RPBE//rev-vdW-DF2 run on the reaction cyclo[CH(SiI)CHCHCHCH]* → (Cp)* + SiI* on Si-terminated TiSi(210) (axes b < c < a) (remark: the saddle has no imaginary mode on a rigid slab; the saddle is mainly another motion than the bond's breaking) finished: intrinsic activation energy of the surface step, from the adsorbed reactant = 0.60 eV